When Ag2B2SSe3 (C2) (C2 order with 50% unlike pairs) is calculated with HSE06, the lattice constant a is 10.38 Å, the lattice constant b is 5.791 Å, the lattice constant c is 5.629 Å, the density is 5.769 g/cm³ and the mean distance to the nearest neighbour is 2.147 Å. When cubic HfNbMnFe (F-43m, #216) is calculated with r2SCAN, the volume is 15 Å³ per atom.